- H loss from Ti(CH3)Cl3* to form Ti(CH2)Cl3* and H* on the Si-terminated (111) facet of C54-type TiSi2 already bearing 17.6 Ti adatoms per nm², slab cell with a surface area of 1.36 nm²: harmonic transition-state theory on optB88-vdW//rev-vdW-DF2 (remark: the same calculation in rev-vdW-DF2 missed its lab check on clean surfaces' barriers; the program warned about an electronic state; may be too fast, as any rise to the separated fragments isn't counted) log10 of the reaction probability per gas-surface collision at 300 °C 0.0